DFT results

Q: What does r2SCAN with spin–orbit coupling give for electrons in Cu4Mo5O17 (P-1) (remark: The undoped crystal's own electrons and holes change the coefficient by 10 μV/K or more up to 10¹⁸ per cm³ at 600 K and up to 10¹⁹ at 900 K, and the second set's often at heavier doping and lower temperature too. Those values hang on the gap, and on giving electrons and holes the same relaxation time. r2SCAN usually makes a gap too narrow. HSE06 gives these bands a gap of 1.65 eV; The electrons are so heavy that they may hop rather than move in bands, which the calculation assumes)?
A: The peak relaxation-time-normalized power factor at 300 K is 4.5 ×10¹⁰ W/(m K² s), the peak relaxation-time-normalized power factor at 600 K is 5.4 ×10¹⁰ W/(m K² s) and the peak relaxation-time-normalized power factor at 900 K is 6.2 ×10¹⁰ W/(m K² s).

Task: estimate the HSE06 with spin–orbit coupling result for valence-band holes in tsumoite (BiTe).
Answer: peak relaxation-time-normalized power factor at 300 K 5.1 ×10¹⁰ W/(m K² s), peak relaxation-time-normalized power factor at 600 K 4.1 ×10¹⁰ W/(m K² s) and peak relaxation-time-normalized power factor at 900 K 2.3 ×10¹⁰ W/(m K² s)

Q: What does HSE06 with spin–orbit coupling give for holes in ZrV2O7 (Pa-3) (remark: The holes are so heavy that they may hop rather than move in bands, which the calculation assumes)?
A: The peak relaxation-time-normalized power factor at 600 K is 16 ×10¹⁰ W/(m K² s).

Q: What does r2SCAN with spin–orbit coupling give for holes in BaMg2Si2O7 (C2/c) (remark: The holes are so heavy that they may hop rather than move in bands, which the calculation assumes)?
A: The peak relaxation-time-normalized power factor at 300 K is 4.2 ×10¹⁰ W/(m K² s).

Task: estimate the HSE06 with spin–orbit coupling result for valence-band holes in ZnSiP (C2/m).
Answer: max. power factor/τ (Seebeck magnitude ≥ 100 μV/K, T = 300 K) 4.3 ×10¹⁰ W/(m K² s)

Task: estimate the r2SCAN with spin–orbit coupling result for conduction electrons in B2S3 (P21/c).
Answer: peak relaxation-time-normalized power factor at 300 K 5.1 ×10¹⁰ W/(m K² s), peak relaxation-time-normalized power factor at 600 K 11 ×10¹⁰ W/(m K² s) and peak relaxation-time-normalized power factor at 900 K 15 ×10¹⁰ W/(m K² s)

Q: What does HSE06 with spin–orbit coupling give for holes in Li2TeO4 (P4122) (remark: The holes are so heavy that they may hop rather than move in bands, which the calculation assumes)?
A: The peak relaxation-time-normalized power factor at 300 K is 8.1 ×10¹⁰ W/(m K² s), the peak relaxation-time-normalized power factor at 600 K is 10 ×10¹⁰ W/(m K² s) and the peak relaxation-time-normalized power factor at 900 K is 11 ×10¹⁰ W/(m K² s).

Task: estimate the HSE06 with spin–orbit coupling result for electrons in La2Be2GeO7 (P-421m).
Answer: peak relaxation-time-normalized power factor at 300 K 3.0 ×10¹⁰ W/(m K² s), peak relaxation-time-normalized power factor at 600 K 7.9 ×10¹⁰ W/(m K² s) and peak relaxation-time-normalized power factor at 900 K 14 ×10¹⁰ W/(m K² s)

Task: estimate the r2SCAN with spin–orbit coupling result for conduction electrons in 4H-CdBr2.
Answer: max. power factor/τ (Seebeck magnitude ≥ 100 μV/K, T = 900 K) 11 ×10¹⁰ W/(m K² s)

Task: estimate the HSE06 with spin–orbit coupling result for valence-band holes in beta1-K2ThF6 (remark: The holes are so heavy that they may hop rather than move in bands, which the calculation assumes).
Answer: peak relaxation-time-normalized power factor at 300 K 9.2 ×10¹⁰ W/(m K² s), peak relaxation-time-normalized power factor at 600 K 10 ×10¹⁰ W/(m K² s) and peak relaxation-time-normalized power factor at 900 K 10 ×10¹⁰ W/(m K² s)

Q: What does HSE06 with spin–orbit coupling give for conduction electrons in PtGeS3 (C2/m)?
A: The peak relaxation-time-normalized power factor at 300 K is 8.2 ×10¹⁰ W/(m K² s) and the peak relaxation-time-normalized power factor at 900 K is 44 ×10¹⁰ W/(m K² s).

Task: estimate the HSE06 with spin–orbit coupling result for valence-band holes in Ba2BiInO6 (Fm-3m).
Answer: peak relaxation-time-normalized power factor at 300 K 34 ×10¹⁰ W/(m K² s) and peak relaxation-time-normalized power factor at 600 K 87 ×10¹⁰ W/(m K² s)

Task: estimate the r2SCAN with spin–orbit coupling result for conduction electrons in orthorhombic Y2W3O12.
Answer: peak relaxation-time-normalized power factor at 600 K 9.3 ×10¹⁰ W/(m K² s) and peak relaxation-time-normalized power factor at 900 K 9.4 ×10¹⁰ W/(m K² s)

Q: What does HSE06 with spin–orbit coupling give for conduction electrons in Al5C3N (P63mc)?
A: The peak relaxation-time-normalized power factor at 300 K is 9.9 ×10¹⁰ W/(m K² s), the peak relaxation-time-normalized power factor at 600 K is 28 ×10¹⁰ W/(m K² s) and the peak relaxation-time-normalized power factor at 900 K is 45 ×10¹⁰ W/(m K² s).

Q: What does r2SCAN with spin–orbit coupling give for holes in Y2GeO5 (C2/c)?
A: The peak relaxation-time-normalized power factor at 600 K is 11 ×10¹⁰ W/(m K² s) and the peak relaxation-time-normalized power factor at 900 K is 12 ×10¹⁰ W/(m K² s).

Q: What does r2SCAN with spin–orbit coupling give for valence-band holes in BaCaGe (Pnma) (remark: The undoped crystal's own electrons and holes change the coefficient by 10 μV/K or more up to 10¹⁹ per cm³ at 600 K and up to 10²⁰ at 900 K, and the second set's often at heavier doping and lower temperature too. Those values, of which some even have their sign reversed, hang on the gap, and on giving electrons and holes the same relaxation time. r2SCAN usually makes a gap too narrow. HSE06 gives these bands a gap of 0.68 eV)?
A: The peak relaxation-time-normalized power factor at 900 K is 25 ×10¹⁰ W/(m K² s).

Task: estimate the HSE06 with spin–orbit coupling result for valence-band holes in CsCa(N3)3·H2O (P-1) (remark: The holes are so heavy that they may hop rather than move in bands, which the calculation assumes).
Answer: peak relaxation-time-normalized power factor at 600 K 7.4 ×10¹⁰ W/(m K² s) and peak relaxation-time-normalized power factor at 900 K 8.8 ×10¹⁰ W/(m K² s)

Q: What does r2SCAN with spin–orbit coupling give for conduction electrons in nevskite (BiSe) (remark: The undoped crystal's own electrons and holes change the coefficient by 10 μV/K or more up to 10²⁰ per cm³ at 300 K, up to 10²⁰ at 600 K and up to 10²⁰ at 900 K, and the second set's often at heavier doping and lower temperature too. Those values hang on the overlap, and on giving electrons and holes the same relaxation time. r2SCAN can close a real gap. HSE06 gives these bands no gap)?
A: The peak relaxation-time-normalized power factor at 600 K is 17 ×10¹⁰ W/(m K² s) and the peak relaxation-time-normalized power factor at 900 K is 26 ×10¹⁰ W/(m K² s).

Task: estimate the r2SCAN with spin–orbit coupling result for electrons in Ni2W(CN)8 (I4/mcm) (remark: The undoped crystal's own electrons and holes change the coefficient by 10 μV/K or more up to 10¹⁸ per cm³ at 900 K, and the second set's often at heavier doping and lower temperature too. Those values hang on the gap, and on giving electrons and holes the same relaxation time. r2SCAN usually makes a gap too narrow).
Answer: peak relaxation-time-normalized power factor at 600 K 6.2 ×10¹⁰ W/(m K² s) and peak relaxation-time-normalized power factor at 900 K 5.8 ×10¹⁰ W/(m K² s)

Q: What does HSE06 with spin–orbit coupling give for conduction electrons in spinel ZnAl2Se4?
A: The peak relaxation-time-normalized power factor at 300 K is 8.7 ×10¹⁰ W/(m K² s), the peak relaxation-time-normalized power factor at 600 K is 26 ×10¹⁰ W/(m K² s) and the peak relaxation-time-normalized power factor at 900 K is 49 ×10¹⁰ W/(m K² s).

Q: What does r2SCAN with spin–orbit coupling give for conduction electrons in BaGeS2 (P21/c)?
A: The max. power factor/τ (Seebeck magnitude ≥ 100 μV/K, T = 300 K) is 10 ×10¹⁰ W/(m K² s).

Q: What does HSE06 with spin–orbit coupling give for valence-band holes in In4Te3 (Pnnm)?
A: The max. power factor/τ (Seebeck magnitude ≥ 100 μV/K, T = 600 K) is 8.9 ×10¹⁰ W/(m K² s).

Q: What does HSE06 with spin–orbit coupling give for valence-band holes in LuVO4 (Cmcm)?
A: The peak relaxation-time-normalized power factor at 300 K is 17 ×10¹⁰ W/(m K² s), the peak relaxation-time-normalized power factor at 600 K is 36 ×10¹⁰ W/(m K² s) and the peak relaxation-time-normalized power factor at 900 K is 47 ×10¹⁰ W/(m K² s).

Task: estimate the HSE06 with spin–orbit coupling result for holes in Sc4Zr3O12 (P1) (remark: The holes are so heavy that they may hop rather than move in bands, which the calculation assumes).
Answer: peak relaxation-time-normalized power factor at 300 K 9.7 ×10¹⁰ W/(m K² s), peak relaxation-time-normalized power factor at 600 K 12 ×10¹⁰ W/(m K² s) and peak relaxation-time-normalized power factor at 900 K 13 ×10¹⁰ W/(m K² s)

Q: What does HSE06 with spin–orbit coupling give for conduction electrons in Ge3Si13 (P1)?
A: The max. power factor/τ (Seebeck magnitude ≥ 100 μV/K, T = 600 K) is 43 ×10¹⁰ W/(m K² s).

Q: What does HSE06 with spin–orbit coupling give for holes in WTe2 (P-6m2)?
A: The peak relaxation-time-normalized power factor at 300 K is 6.1 ×10¹⁰ W/(m K² s), the peak relaxation-time-normalized power factor at 600 K is 12 ×10¹⁰ W/(m K² s) and the peak relaxation-time-normalized power factor at 900 K is 18 ×10¹⁰ W/(m K² s).

Task: estimate the HSE06 with spin–orbit coupling result for valence-band holes in Cd4ZnTe5 (R3m).
Answer: peak relaxation-time-normalized power factor at 300 K 4.5 ×10¹⁰ W/(m K² s), peak relaxation-time-normalized power factor at 600 K 13 ×10¹⁰ W/(m K² s) and peak relaxation-time-normalized power factor at 900 K 24 ×10¹⁰ W/(m K² s)

Q: What does r2SCAN with spin–orbit coupling give for valence-band holes in HgCd4Te5 (R3m) (remark: The undoped crystal's own electrons and holes change the coefficient by 10 μV/K or more up to 10¹⁸ per cm³ at 600 K and up to 10¹⁹ at 900 K, and the second set's often at heavier doping and lower temperature too. Those values, of which some even have their sign reversed, hang on the gap, and on giving electrons and holes the same relaxation time. r2SCAN usually makes a gap too narrow. HSE06 gives these bands a gap of 0.75 eV)?
A: The peak relaxation-time-normalized power factor at 300 K is 3.2 ×10¹⁰ W/(m K² s) and the peak relaxation-time-normalized power factor at 900 K is 17 ×10¹⁰ W/(m K² s).

Task: estimate the HSE06 with spin–orbit coupling result for conduction electrons in TaMnFeGe (F-43m).
Answer: peak relaxation-time-normalized power factor at 300 K 6.9 ×10¹⁰ W/(m K² s), peak relaxation-time-normalized power factor at 600 K 18 ×10¹⁰ W/(m K² s) and peak relaxation-time-normalized power factor at 900 K 30 ×10¹⁰ W/(m K² s)

Q: What does HSE06 with spin–orbit coupling give for holes in Zn5Se4S (P3m1)?
A: The max. power factor/τ (Seebeck magnitude ≥ 100 μV/K, T = 300 K) is 2.0 ×10¹⁰ W/(m K² s) and the max. power factor/τ (Seebeck magnitude ≥ 100 μV/K, T = 600 K) is 11 ×10¹⁰ W/(m K² s).

Task: estimate the r2SCAN with spin–orbit coupling result for conduction electrons in Li2BaCd2Ge2 (R-3m) (remark: The undoped crystal's own electrons and holes change the coefficient by 10 μV/K or more up to 10²¹ per cm³ at 300 K, up to 10²¹ at 600 K and up to 10²¹ at 900 K, and the second set's often at heavier doping and lower temperature too. Those values hang on the overlap, and on giving electrons and holes the same relaxation time. r2SCAN can close a real gap. HSE06 gives these bands no gap).
Answer: peak relaxation-time-normalized power factor at 300 K 1.2 ×10¹⁰ W/(m K² s)

Task: estimate the r2SCAN with spin–orbit coupling result for conduction electrons in SbAsTeSe2 (R3m) (remark: The undoped crystal's own electrons and holes change the coefficient by 10 μV/K or more up to 10¹⁹ per cm³ at 600 K and up to 10¹⁹ at 900 K, and the second set's often at heavier doping and lower temperature too. Those values hang on the gap, and on giving electrons and holes the same relaxation time. r2SCAN usually makes a gap too narrow. HSE06 gives these bands a gap of 0.32 eV).
Answer: peak relaxation-time-normalized power factor at 300 K 14 ×10¹⁰ W/(m K² s), peak relaxation-time-normalized power factor at 600 K 50 ×10¹⁰ W/(m K² s) and peak relaxation-time-normalized power factor at 900 K 94 ×10¹⁰ W/(m K² s)